−0.5%-strained surface of NC–Si–S–Si–F dimers by VASP (PBE, half hole) => N 1s BE shift -1.06 eV, right-atom Si 2p BE shift 1.37 eV
NC–Si–O–Si(NH)–Cl dimers at +1.5% strain by r²SCAN ΔSCF with a full core hole => N 1s BE shift -0.85 eV, right-atom Si 2p BE shift 1.77 eV